Simulation summary

## low-density amorphous structure of InGaZnO<sub>4</sub> at 5.53 grams per cubic centimetre, O atom (bonded to 1 In, 1 Ga and 1 Zn; 3.21 Å from the defect) at interstitial H (charge +1; as a hydroxyl; nearest metals Zn at 2.4 Å, Ga at 2.6 Å, Ga at 2.6 Å, In at 3.1 Å and Zn at 3.2 Å)
r2SCAN results
remark: not checked against measurements; a learned potential made the glass; without the cell's charged background, about 0.2 eV higher per unit of positive charge; with the core hole its sign may differ
ΔE<sub>B</sub>(O 1s, initial state) with respect to the pristine-film O average: 0.01 eV
initial-state oxygen 1s core-electron binding energy minus that of the same atom without the defect: 0.09 eV